Simulation summary

* a-SiO2 surface with OH coverage of 4.1 nm⁻², etch step (*O)2SiCl2 + HF(g) → (*O)SiCl2F + *OH (HF breaking the Si-O back bond; once the site has reacted with 1 HCl), at the Si atom initially bonded to two O (1.60, 1.61 Å) and two Cl (2.02, 2.04 Å), 1.61 Å bond cleaved, 1.45 nm² surface cell: r2SCAN+rVV10 (remark: one patch of a glass that a learned potential made; one site of one small amorphous model; the surface is metastable, as it has a lower form; charges from the smooth valence density) total Bader charge of the atoms that came from the gas (at the transition state) -0.08 e, total Bader charge of the atoms that came from the gas (with the products adsorbed) -0.15 e